Computed values

Formula	Space group	System	Theory	Result
Nb3B2	P4/mbm	Li_i defect	r²SCAN	Li binding energy (one added atom) -4.86 eV; voltage for inserting one lithium atom -4.86 V; relaxation volume of one Li interstitial 10.0 Å³; change in total magnetization of the cell upon insertion of one Li atom 0.00 μ_B
Al2CoSi2	C2/m	-	r²SCAN	magnetization M 0.00 μB per atom
A15 Ta3Sb	-	(221) facet	r²SCAN+rVV10	surface energy 2.46 J/m²
Y3U2Ru4	C2/m	-	r²SCAN	magnetization M 0.00 μB per atom
FeLa16O16Se3S8	Cm	-	r²SCAN	heat of formation -3.08 eV atom⁻¹
1T-chromium ditelluride	-	-	r²SCAN+rVV10	heat of formation -0.36 eV atom⁻¹
A15 PtNb3	Pm-3n	(221) facet	r²SCAN	surface energy 2.65 J/m²
Nb2Ba4O9	P63/m	-	HSE06	heat of formation -2.98 eV atom⁻¹